- MoNi₃Cu₂Pd₂ (Pmm2, No. 25), periodic 1/1 multilayer: PBEsol volume 12.3 Å³/atom
- MgNb2C (R-3m): HSE06 density of states within about 0.4 eV of the Fermi level 0.449 states/eV per atom
- ordered RbCuS₀.₅Se₀.₅ (Amm2, No. 38): PET-MAD-S 1.6 (machine-learned potential) formation energy -0.87 eV/atom
- ordered KZr₀.₅Ti₀.₅O₃ (P2/m, No. 10), periodic 2/2 multilayer: r2SCAN formation energy -2.61 eV/atom
- Si₂Ge₂N₄SO (Cm, No. 8), periodic 1/1 multilayer: MGGAC mean electron effective mass 0.44 m_e
- Hf2CoNi (Amm2): PET-OMat-S (machine-learned potential) volume 16.0 Å³/atom
- Os₂MnCoSn₈ (P422, No. 89), periodic 1/1 multilayer: PBEsol+DMFT calculated band gap 0.00 eV
- TiTaRuNi3 (R3m): r2SCAN+rVV10 density of states within about 0.4 eV of the Fermi level 1.150 states/eV per atom
- SrZnPF (P4/nmm, No. 129): mBEEF median energy of the optical transitions 5.115 eV
- Hf₈VMo (P2₁/m, No. 11), periodic 2/2 multilayer: HSE06 (remark: doubtful: it includes the strain energy of another functional's geometry) formation energy 0.04 eV/atom
- SnZnS₂, free-standing 2D crystal, bilayer, parallel stacking, S over S: LDA (remark: doubtful) work function 3.63 eV
- Ti₂Mn (I4/mmm, No. 139): WC density of states within about 0.4 eV of the Fermi level 1.377 states/eV per atom
- TaMoRu₂Si₂ (Pmm2, No. 25), periodic 1/1 multilayer: mBEEF density of states within about 0.4 eV of the Fermi level 0.470 states/eV per atom
- ordered Ba₀.₅Sr₀.₅NiZnSiGe (C222, No. 21), periodic 1/1 multilayer: r2SCAN density 5.856 g/cm³, mean distance to the nearest neighbour 2.587 Å, lattice constant a 5.781 Å, lattice constant b 10.66 Å, lattice constant c 6.206 Å, mean distance from Ge to its 5 nearest neighbours 2.667 Å
- TaMoIrRh (Pmmm, No. 47): r2SCAN formation energy -0.44 eV/atom
- YbPdPtPb (P4/mmm), 1 + 1 superlattice: rVV10+SOC formation energy -0.52 eV/atom